Calculated properties

FeRh₄ (I4/mmm)
functional: MACE-MPA-0 (machine-learned potential)
remark: not the ground state
V/N: 13.9 Å^3/atom